r2SCAN run on hashemite (barium chromate) finished: mass density = 4.55 g/cc, decomposition energy ΔE_d (compound minus competing phases) = -177 meV/atom, cohesive energy E_c = 5.40 eV per atom; vs lab value: density = 4.498 g/cm³ (orthorhombic, 288 K)
r2SCAN run on rhombohedral Ti4C3O in R-3m finished: mass density = 5.00 g/cc, decomposition energy ΔE_d (compound minus competing phases) = 31 meV/atom, cohesive energy E_c = 7.02 eV per atom, total DOS at the Fermi energy = 0.35 per eV per atom
r2SCAN run on monoclinic V15AgC8 in Cm finished: mass density = 6.10 g/cc, decomposition energy ΔE_d (compound minus competing phases) = 152 meV/atom, cohesive energy E_c = 5.98 eV per atom, total DOS at the Fermi energy = 0.43 per eV per atom
r2SCAN run on monoclinic CePd3As2 in C2/m finished: mass density = 9.19 g/cc, decomposition energy ΔE_d (compound minus competing phases) = -22 meV/atom, cohesive energy E_c = 4.56 eV per atom, total DOS at the Fermi energy = 0.48 per eV per atom
r2SCAN run on tetragonal La2ReO5 in I4/m finished: mass density = 7.49 g/cc, decomposition energy ΔE_d (compound minus competing phases) = -48 meV/atom, cohesive energy E_c = 6.77 eV per atom
r²SCAN+rVV10 run on SbN in Cmc21 finished: mass density = 6.11 g/cc, cohesive energy E_c = 3.47 eV per atom
r2SCAN run on cubic Laves phase ZrCo2 finished: mass density = 8.29 g/cc, decomposition energy ΔE_d (compound minus competing phases) = 35 meV/atom, cohesive energy E_c = 5.24 eV per atom, total DOS at the Fermi energy = 0.62 per eV per atom; vs lab value: density = 8.46 g/cm³
rev-vdW-DF2 run on CdI2-type hafnium diselenide finished: mass density = 7.48 g/cc, decomposition energy ΔE_d (compound minus competing phases) = -164 meV/atom; vs lab value: density = 7.46 g/cm³
r2SCAN run on φ-AgIn2 in I4/mcm finished: mass density = 8.35 g/cc, decomposition energy ΔE_d (compound minus competing phases) = 23 meV/atom, cohesive energy E_c = 2.59 eV per atom, total DOS at the Fermi energy = 0.39 per eV per atom
r²SCAN+rVV10 run on monoclinic Cu2TiSe3 in C2/m finished: mass density = 5.97 g/cc, decomposition energy ΔE_d (compound minus competing phases) = -11 meV/atom, cohesive energy E_c = 4.31 eV per atom
HSEsol run on monoclinic Pb7MgSn8Te16 in Cm finished: mass density = 7.27 g/cc, decomposition energy ΔE_d (compound minus competing phases) = 12 meV/atom
r2SCAN run on tetragonal ordered Ni3Ge0.5Si0.5 in P4/mmm finished: mass density = 8.78 g/cc, decomposition energy ΔE_d (compound minus competing phases) = 0 meV/atom, cohesive energy E_c = 4.90 eV per atom, total DOS at the Fermi energy = 0.52 per eV per atom